First-principles data

## CsKAg2ZrS4 [P2]
r2SCAN meta-GGA results
E_form: -1.22 eV atom⁻¹